Relaxed structures from a DFT study of interstitial N at the threading edge (a-type) dislocation in AlN (P63mc)

They can include metastable forms and reference structures, such as a clean host or a free molecule. Learned potentials proposed many of the starting structures, and made any amorphous part.

The defect in the perfect supercell (Al336N337, charge -2), relaxed in r2SCAN:
673
Lattice="17.088 -18.8346 0 20.1949 18.8346 0 0 0 9.9566" pbc="T T T"
Al 17.088 14.948 0.128
N 34.176 -2.138 0.21
N 17.113 -16.999 1.878
N 15.539 -14.33 1.879
N 18.653 -14.329 1.881
N 21.752 -14.344 1.883
N 23.305 -11.657 1.885
N 10.87 -11.648 1.882
N 13.981 -11.647 1.881
N 17.092 -11.647 1.882
N 20.201 -11.649 1.883
N 9.317 -8.962 1.884
N 12.426 -8.961 1.884
N 15.535 -8.961 1.884
N 18.645 -8.962 1.884
N 21.753 -8.964 1.885
N 24.857 -8.969 1.885
N 7.764 -6.275 1.884
N 10.872 -6.275 1.884
N 13.98 -6.275 1.884
N 17.089 -6.275 1.884
N 20.198 -6.276 1.885
N 23.306 -6.277 1.885
N 26.411 -6.28 1.885
N 29.516 -6.287 1.887
N 6.21 -3.587 1.883
N 9.317 -3.587 1.884
N 12.426 -3.587 1.885
N 15.535 -3.588 1.885
N 18.644 -3.588 1.885
N 21.752 -3.588 1.885
N 24.86 -3.588 1.883
N 27.966 -3.589 1.881
N 31.081 -3.597 1.879
N 1.566 -0.891 1.866
N 4.661 -0.895 1.88
N 7.765 -0.897 1.883
N 10.872 -0.899 1.885
N 13.98 -0.9 1.885
N 17.089 -0.901 1.885
N 20.197 -0.9 1.885
N 23.305 -0.899 1.884
N 26.408 -0.897 1.88
N 29.504 -0.893 1.866
N 32.558 -0.821 1.911
N 35.795 -0.82 1.911
N 3.113 1.802 1.88
N 6.214 1.795 1.883
N 9.319 1.791 1.885
N 12.426 1.788 1.885
N 15.534 1.787 1.886
N 18.643 1.787 1.886
N 21.75 1.789 1.885
N 24.856 1.792 1.883
N 27.957 1.8 1.88
N 31.044 1.835 1.878
N 34.176 1.826 1.859
N 7.768 4.484 1.885
N 10.872 4.477 1.886
N 13.98 4.474 1.887
N 17.088 4.473 1.887
N 20.197 4.475 1.886
N 23.303 4.479 1.885
N 26.406 4.488 1.883
N 29.504 4.505 1.881
N 32.618 4.504 1.879
N 9.321 7.172 1.886
N 12.424 7.161 1.887
N 15.533 7.158 1.888
N 18.643 7.159 1.888
N 21.752 7.162 1.887
N 24.854 7.175 1.885
N 27.956 7.185 1.884
N 13.974 9.838 1.888
N 17.088 9.839 1.891
N 20.202 9.839 1.888
N 10.874 9.86 1.887
N 23.302 9.862 1.886
N 26.405 9.87 1.885
N 15.516 12.504 1.89
N 18.66 12.504 1.89
N 21.748 12.549 1.887
N 24.853 12.557 1.885
N 20.183 15.239 1.879
N 23.298 15.248 1.881
N 17.088 15.058 2.026
Al 34.176 -1.829 2.206
Al 13.981 -15.232 2.462
Al 17.096 -15.224 2.471
Al 20.195 -15.242 2.47
Al 21.75 -12.553 2.473
Al 12.427 -12.545 2.47
Al 15.536 -12.545 2.47
Al 18.646 -12.544 2.473
Al 10.872 -9.858 2.473
Al 13.981 -9.858 2.473
Al 17.09 -9.858 2.473
Al 20.198 -9.859 2.474
Al 23.304 -9.864 2.474
Al 26.409 -9.868 2.475
Al 9.317 -7.17 2.474
Al 12.426 -7.17 2.474
Al 15.535 -7.17 2.474
Al 18.644 -7.171 2.474
Al 21.752 -7.172 2.474
Al 24.859 -7.174 2.474
Al 27.963 -7.178 2.475
Al 4.653 -4.482 2.472
Al 7.762 -4.482 2.474
Al 10.871 -4.482 2.474
Al 13.98 -4.483 2.474
Al 17.089 -4.483 2.474
Al 20.199 -4.483 2.474
Al 23.308 -4.483 2.474
Al 26.416 -4.484 2.473
Al 29.524 -4.484 2.468
Al 3.102 -1.79 2.466
Al 6.208 -1.792 2.472
Al 9.316 -1.794 2.474
Al 12.425 -1.795 2.474
Al 15.534 -1.795 2.475
Al 18.644 -1.795 2.474
Al 21.753 -1.795 2.474
Al 24.861 -1.794 2.472
Al 27.967 -1.791 2.467
Al 31.066 -1.785 2.456
Al 1.55 0.903 2.462
Al 4.657 0.898 2.47
Al 7.763 0.896 2.473
Al 10.871 0.894 2.474
Al 13.98 0.893 2.475
Al 17.089 0.892 2.475
Al 20.198 0.893 2.475
Al 23.306 0.894 2.473
Al 26.413 0.896 2.47
Al 29.52 0.901 2.463
Al 32.614 0.943 2.457
Al 35.738 0.943 2.457
Al 6.212 3.588 2.473
Al 9.318 3.584 2.475
Al 12.425 3.581 2.476
Al 15.534 3.58 2.476
Al 18.643 3.58 2.476
Al 21.752 3.581 2.475
Al 24.858 3.585 2.473
Al 27.963 3.591 2.47
Al 31.062 3.61 2.471
Al 7.766 6.277 2.474
Al 10.871 6.27 2.476
Al 13.979 6.267 2.477
Al 17.088 6.267 2.477
Al 20.198 6.268 2.477
Al 23.305 6.271 2.476
Al 26.409 6.28 2.474
Al 29.512 6.29 2.473
Al 12.421 8.954 2.478
Al 15.532 8.953 2.479
Al 18.644 8.953 2.479
Al 21.755 8.955 2.478
Al 24.855 8.969 2.475
Al 27.959 8.975 2.474
Al 13.969 11.631 2.482
Al 17.088 11.639 2.479
Al 20.207 11.632 2.482
Al 23.3 11.658 2.475
Al 26.405 11.663 2.474
Al 15.504 14.291 2.525
Al 18.673 14.292 2.525
Al 21.74 14.352 2.468
Al 20.198 17.05 2.456
N 31.047 -1.808 4.346
N 34.176 -1.8 4.278
N 32.621 0.943 4.346
N 35.731 0.943 4.346
N 20.218 17.028 4.346
N 13.981 -15.225 4.366
N 17.094 -15.226 4.369
N 20.197 -15.241 4.37
N 21.75 -12.552 4.373
N 12.426 -12.541 4.37
N 15.536 -12.541 4.37
N 18.645 -12.543 4.372
N 10.872 -9.856 4.373
N 13.981 -9.856 4.372
N 17.09 -9.856 4.373
N 20.198 -9.858 4.373
N 23.304 -9.864 4.374
N 26.408 -9.869 4.375
N 9.318 -7.17 4.374
N 12.426 -7.169 4.373
N 15.535 -7.169 4.373
N 18.644 -7.17 4.374
N 21.752 -7.172 4.374
N 24.858 -7.176 4.374
N 27.962 -7.181 4.375
N 4.658 -4.484 4.372
N 7.764 -4.482 4.373
N 10.871 -4.482 4.374
N 13.98 -4.482 4.374
N 17.089 -4.482 4.374
N 20.198 -4.483 4.374
N 23.305 -4.484 4.373
N 26.411 -4.486 4.373
N 29.513 -4.492 4.37
N 3.109 -1.792 4.368
N 6.212 -1.793 4.372
N 9.318 -1.793 4.373
N 12.426 -1.794 4.374
N 15.534 -1.794 4.374
N 18.643 -1.794 4.374
N 21.751 -1.795 4.374
N 24.858 -1.794 4.372
N 27.961 -1.794 4.368
N 1.554 0.902 4.364
N 4.66 0.899 4.37
N 7.765 0.896 4.373
N 10.872 0.895 4.374
N 13.98 0.894 4.375
N 17.089 0.893 4.375
N 20.197 0.894 4.374
N 23.304 0.895 4.373
N 26.41 0.897 4.37
N 29.516 0.901 4.364
N 6.213 3.589 4.373
N 9.318 3.584 4.374
N 12.425 3.582 4.375
N 15.534 3.581 4.376
N 18.643 3.581 4.375
N 21.751 3.582 4.375
N 24.857 3.586 4.373
N 27.961 3.592 4.37
N 31.064 3.608 4.369
N 7.767 6.277 4.374
N 10.871 6.271 4.375
N 13.979 6.269 4.377
N 17.088 6.268 4.377
N 20.197 6.269 4.376
N 23.305 6.272 4.375
N 26.408 6.28 4.373
N 29.512 6.29 4.372
N 12.423 8.956 4.377
N 15.533 8.955 4.378
N 18.644 8.955 4.378
N 21.753 8.957 4.377
N 24.855 8.968 4.375
N 27.96 8.975 4.374
N 13.974 11.639 4.381
N 17.088 11.643 4.379
N 20.202 11.64 4.381
N 23.302 11.655 4.375
N 26.406 11.662 4.374
N 15.507 14.318 4.409
N 18.669 14.319 4.409
N 21.752 14.344 4.37
Al 32.623 -0.883 4.844
Al 35.729 -0.883 4.844
Al 17.088 15.253 4.892
Al 17.086 -17.028 4.954
Al 15.535 -14.34 4.957
Al 18.644 -14.34 4.96
Al 21.747 -14.348 4.961
Al 10.873 -11.652 4.961
Al 13.981 -11.652 4.96
Al 17.089 -11.652 4.961
Al 20.197 -11.653 4.962
Al 23.303 -11.658 4.963
Al 9.318 -8.964 4.963
Al 12.426 -8.964 4.962
Al 15.535 -8.964 4.962
Al 18.643 -8.964 4.963
Al 21.752 -8.965 4.963
Al 24.857 -8.968 4.964
Al 7.763 -6.275 4.963
Al 10.871 -6.275 4.963
Al 13.98 -6.275 4.963
Al 17.089 -6.276 4.963
Al 20.198 -6.276 4.963
Al 23.306 -6.277 4.963
Al 26.413 -6.278 4.963
Al 29.517 -6.281 4.965
Al 6.208 -3.586 4.962
Al 9.316 -3.586 4.963
Al 12.425 -3.587 4.963
Al 15.535 -3.587 4.963
Al 18.644 -3.588 4.963
Al 21.753 -3.588 4.963
Al 24.861 -3.587 4.962
Al 27.968 -3.587 4.96
Al 31.065 -3.585 4.968
Al 1.547 -0.894 4.954
Al 4.655 -0.895 4.96
Al 7.762 -0.897 4.962
Al 10.871 -0.899 4.963
Al 13.98 -0.899 4.964
Al 17.089 -0.9 4.964
Al 20.198 -0.9 4.964
Al 23.307 -0.899 4.963
Al 26.415 -0.897 4.96
Al 29.522 -0.895 4.955
Al 3.102 1.797 4.957
Al 6.21 1.794 4.961
Al 9.317 1.791 4.963
Al 12.425 1.789 4.964
Al 15.534 1.788 4.965
Al 18.643 1.788 4.965
Al 21.752 1.789 4.964
Al 24.86 1.791 4.962
Al 27.968 1.795 4.957
Al 31.072 1.806 4.955
Al 34.176 1.807 4.956
Al 7.765 4.483 4.963
Al 10.872 4.479 4.965
Al 13.98 4.477 4.965
Al 17.089 4.476 4.966
Al 20.197 4.477 4.965
Al 23.305 4.479 4.964
Al 26.411 4.485 4.962
Al 29.514 4.494 4.961
Al 32.622 4.494 4.958
Al 9.32 7.173 4.965
Al 12.425 7.166 4.966
Al 15.534 7.164 4.967
Al 18.643 7.164 4.967
Al 21.751 7.166 4.966
Al 24.856 7.174 4.964
Al 27.96 7.181 4.963
Al 10.874 9.862 4.965
Al 13.978 9.851 4.968
Al 17.088 9.853 4.967
Al 20.198 9.852 4.968
Al 23.301 9.864 4.965
Al 26.406 9.869 4.964
Al 15.531 12.536 4.979
Al 18.645 12.536 4.979
Al 21.747 12.556 4.965
Al 24.851 12.559 4.963
Al 23.296 15.249 4.959
Al 20.2 15.25 4.968
N 32.582 -0.858 6.728
N 35.77 -0.858 6.728
N 17.088 15.256 6.83
N 17.098 -17.02 6.85
N 15.536 -14.337 6.856
N 18.649 -14.336 6.858
N 21.751 -14.345 6.861
N 10.872 -11.65 6.861
N 20.2 -11.651 6.861
N 23.304 -11.657 6.863
N 13.981 -11.649 6.86
N 17.09 -11.65 6.861
N 9.318 -8.963 6.862
N 12.426 -8.962 6.862
N 15.535 -8.963 6.862
N 18.644 -8.963 6.862
N 21.752 -8.965 6.863
N 24.858 -8.968 6.864
N 7.764 -6.275 6.863
N 10.872 -6.275 6.863
N 13.98 -6.275 6.863
N 17.089 -6.276 6.863
N 20.198 -6.276 6.863
N 23.306 -6.277 6.863
N 26.412 -6.279 6.863
N 29.518 -6.281 6.865
N 6.209 -3.587 6.862
N 9.317 -3.587 6.863
N 12.426 -3.587 6.863
N 15.535 -3.588 6.863
N 18.644 -3.588 6.863
N 21.753 -3.588 6.863
N 24.861 -3.588 6.862
N 27.968 -3.589 6.86
N 31.073 -3.587 6.866
N 1.555 -0.89 6.854
N 4.658 -0.895 6.86
N 7.764 -0.897 6.862
N 10.872 -0.899 6.863
N 13.98 -0.9 6.864
N 17.089 -0.9 6.864
N 20.198 -0.9 6.863
N 23.306 -0.899 6.862
N 26.412 -0.897 6.86
N 29.514 -0.892 6.854
N 3.11 1.801 6.856
N 6.213 1.795 6.861
N 9.319 1.791 6.863
N 12.426 1.789 6.864
N 15.534 1.787 6.864
N 18.643 1.787 6.864
N 21.751 1.789 6.863
N 24.857 1.792 6.861
N 27.96 1.8 6.857
N 31.06 1.814 6.85
N 34.176 1.804 6.858
N 7.767 4.484 6.863
N 10.873 4.478 6.864
N 13.98 4.475 6.865
N 17.088 4.474 6.865
N 20.196 4.476 6.864
N 23.303 4.48 6.863
N 26.407 4.488 6.861
N 29.509 4.498 6.858
N 32.621 4.498 6.856
N 9.321 7.173 6.864
N 12.426 7.165 6.865
N 15.534 7.161 6.866
N 18.643 7.162 6.866
N 21.75 7.166 6.865
N 24.854 7.175 6.864
N 27.958 7.183 6.862
N 13.979 9.85 6.866
N 17.088 9.847 6.867
N 10.875 9.862 6.865
N 20.197 9.851 6.866
N 23.3 9.864 6.865
N 26.405 9.87 6.863
N 15.537 12.534 6.872
N 18.639 12.535 6.872
N 21.746 12.555 6.865
N 24.851 12.558 6.863
N 20.191 15.249 6.866
N 23.296 15.247 6.86
Al 34.176 -1.73 7.23
Al 13.981 -15.242 7.447
Al 17.09 -15.236 7.446
Al 20.194 -15.242 7.449
Al 12.427 -12.55 7.449
Al 15.535 -12.549 7.449
Al 18.644 -12.548 7.45
Al 3.096 -1.79 7.447
Al 27.973 -1.792 7.447
Al 31.096 -1.776 7.422
Al 1.548 0.905 7.443
Al 4.655 0.899 7.448
Al 26.415 0.897 7.448
Al 29.521 0.903 7.443
Al 32.617 0.896 7.445
Al 35.735 0.896 7.445
Al 27.964 3.591 7.449
Al 31.067 3.598 7.447
Al 15.548 14.348 7.441
Al 18.628 14.348 7.441
Al 20.168 17.059 7.421
Al 21.749 -12.553 7.451
Al 10.872 -9.86 7.451
Al 13.981 -9.86 7.451
Al 17.089 -9.86 7.451
Al 20.198 -9.86 7.452
Al 23.304 -9.864 7.452
Al 26.41 -9.867 7.454
Al 9.317 -7.171 7.452
Al 12.426 -7.171 7.452
Al 15.535 -7.171 7.452
Al 18.644 -7.171 7.452
Al 21.753 -7.172 7.452
Al 24.86 -7.174 7.453
Al 27.966 -7.176 7.454
Al 4.651 -4.481 7.451
Al 7.761 -4.482 7.452
Al 10.87 -4.482 7.452
Al 13.98 -4.483 7.452
Al 17.089 -4.483 7.452
Al 20.199 -4.483 7.452
Al 23.308 -4.483 7.452
Al 26.418 -4.483 7.451
Al 29.527 -4.481 7.457
Al 6.206 -1.792 7.451
Al 9.316 -1.794 7.452
Al 12.425 -1.795 7.453
Al 15.534 -1.795 7.453
Al 18.644 -1.795 7.453
Al 21.753 -1.795 7.452
Al 24.863 -1.794 7.451
Al 7.763 0.896 7.451
Al 10.871 0.894 7.453
Al 13.98 0.893 7.453
Al 17.089 0.893 7.453
Al 20.198 0.893 7.453
Al 23.307 0.894 7.452
Al 6.212 3.588 7.451
Al 9.318 3.584 7.453
Al 12.425 3.582 7.454
Al 15.534 3.581 7.454
Al 18.643 3.581 7.454
Al 21.752 3.582 7.453
Al 24.859 3.585 7.451
Al 7.767 6.277 7.453
Al 10.872 6.272 7.454
Al 13.979 6.269 7.455
Al 17.088 6.268 7.455
Al 20.197 6.269 7.455
Al 23.305 6.273 7.453
Al 26.409 6.28 7.452
Al 29.513 6.286 7.45
Al 12.425 8.959 7.455
Al 15.533 8.956 7.456
Al 18.643 8.956 7.456
Al 21.751 8.96 7.454
Al 24.854 8.969 7.453
Al 27.959 8.974 7.452
Al 13.98 11.648 7.454
Al 17.088 11.642 7.462
Al 20.197 11.648 7.454
Al 23.298 11.66 7.454
Al 26.404 11.663 7.452
Al 21.737 14.355 7.457
N 34.176 -1.222 8.969
N 13.981 -15.214 9.341
N 17.105 -15.206 9.344
N 20.2 -15.239 9.349
N 12.425 -12.538 9.348
N 15.537 -12.538 9.348
N 18.649 -12.537 9.349
N 3.099 -1.792 9.345
N 27.971 -1.794 9.345
N 31.096 -1.79 9.327
N 1.563 0.908 9.343
N 4.662 0.899 9.348
N 26.408 0.897 9.348
N 29.507 0.906 9.343
N 32.573 0.978 9.347
N 35.779 0.979 9.347
N 27.958 3.594 9.349
N 31.053 3.627 9.344
N 29.509 6.297 9.349
N 15.518 14.259 9.339
N 18.658 14.26 9.339
N 20.169 17.046 9.327
N 21.751 -12.551 9.351
N 10.872 -9.855 9.351
N 13.981 -9.854 9.35
N 17.09 -9.855 9.351
N 20.199 -9.856 9.351
N 23.304 -9.863 9.352
N 26.408 -9.869 9.353
N 9.317 -7.169 9.352
N 12.426 -7.168 9.351
N 15.535 -7.168 9.351
N 18.644 -7.169 9.352
N 21.752 -7.171 9.352
N 24.858 -7.175 9.352
N 27.962 -7.18 9.353
N 4.653 -4.482 9.351
N 7.762 -4.481 9.352
N 10.871 -4.481 9.352
N 13.98 -4.482 9.352
N 17.089 -4.482 9.352
N 20.198 -4.482 9.352
N 23.307 -4.483 9.352
N 26.416 -4.485 9.351
N 29.529 -4.487 9.356
N 6.208 -1.793 9.35
N 9.317 -1.793 9.352
N 12.425 -1.794 9.352
N 15.534 -1.794 9.352
N 18.644 -1.795 9.352
N 21.753 -1.795 9.352
N 24.861 -1.794 9.35
N 7.765 0.896 9.351
N 10.872 0.894 9.352
N 13.98 0.893 9.353
N 17.089 0.893 9.353
N 20.197 0.893 9.353
N 23.304 0.894 9.351
N 6.214 3.589 9.351
N 9.318 3.584 9.352
N 12.425 3.581 9.353
N 15.534 3.58 9.354
N 18.643 3.58 9.354
N 21.751 3.581 9.353
N 24.856 3.585 9.351
N 7.767 6.277 9.352
N 10.87 6.269 9.353
N 13.978 6.266 9.354
N 17.088 6.265 9.355
N 20.198 6.267 9.354
N 23.306 6.271 9.353
N 26.408 6.281 9.351
N 15.531 8.948 9.356
N 18.646 8.948 9.356
N 12.418 8.95 9.353
N 21.758 8.951 9.353
N 24.856 8.968 9.353
N 27.959 8.978 9.351
N 13.96 11.619 9.351
N 17.088 11.621 9.363
N 20.216 11.62 9.351
N 23.302 11.657 9.353
N 26.405 11.664 9.352
N 21.735 14.349 9.355
Al 17.109 -17.001 9.937
Al 15.537 -14.338 9.934
Al 18.65 -14.331 9.938
Al 21.75 -14.347 9.94
Al 10.872 -11.65 9.939
Al 13.981 -11.651 9.938
Al 17.09 -11.65 9.939
Al 23.303 -11.657 9.941
Al 20.2 -11.65 9.94
Al 9.318 -8.963 9.941
Al 12.426 -8.963 9.94
Al 15.535 -8.963 9.94
Al 18.644 -8.963 9.941
Al 21.752 -8.964 9.941
Al 24.858 -8.968 9.942
Al 7.763 -6.274 9.941
Al 10.871 -6.275 9.941
Al 13.98 -6.275 9.941
Al 17.089 -6.275 9.941
Al 20.198 -6.276 9.941
Al 23.307 -6.276 9.942
Al 26.414 -6.277 9.942
Al 29.519 -6.281 9.942
Al 6.205 -3.585 9.94
Al 9.315 -3.586 9.941
Al 12.425 -3.587 9.942
Al 15.535 -3.587 9.942
Al 18.644 -3.588 9.942
Al 21.754 -3.588 9.941
Al 24.865 -3.587 9.94
Al 27.978 -3.586 9.938
Al 31.109 -3.585 9.933
Al 1.532 -0.893 9.923
Al 4.649 -0.896 9.937
Al 7.761 -0.897 9.94
Al 10.87 -0.899 9.942
Al 13.98 -0.9 9.942
Al 17.089 -0.9 9.942
Al 20.199 -0.9 9.942
Al 23.309 -0.899 9.94
Al 26.42 -0.898 9.937
Al 29.538 -0.894 9.923
Al 32.637 -0.857 9.946
Al 35.716 -0.856 9.946
Al 3.108 1.798 9.937
Al 6.211 1.794 9.939
Al 9.317 1.791 9.941
Al 12.425 1.789 9.942
Al 15.534 1.787 9.943
Al 18.643 1.787 9.943
Al 21.752 1.788 9.942
Al 24.859 1.791 9.94
Al 27.962 1.796 9.937
Al 31.049 1.833 9.937
Al 34.176 1.808 9.91
Al 7.766 4.483 9.941
Al 10.871 4.478 9.943
Al 13.979 4.475 9.944
Al 17.088 4.474 9.944
Al 20.197 4.475 9.943
Al 23.305 4.478 9.942
Al 26.408 4.486 9.94
Al 29.507 4.503 9.938
Al 32.62 4.497 9.934
Al 9.32 7.172 9.942
Al 12.423 7.162 9.944
Al 15.533 7.159 9.945
Al 18.644 7.159 9.945
Al 21.753 7.163 9.944
Al 24.855 7.175 9.942
Al 27.958 7.184 9.941
Al 13.972 9.838 9.946
Al 17.088 9.836 9.95
Al 20.204 9.839 9.946
Al 10.874 9.862 9.943
Al 23.302 9.864 9.943
Al 26.405 9.87 9.942
Al 15.51 12.491 9.945
Al 18.666 12.491 9.945
Al 21.745 12.555 9.942
Al 24.85 12.56 9.941
Al 20.155 15.251 9.933
Al 23.286 15.25 9.938
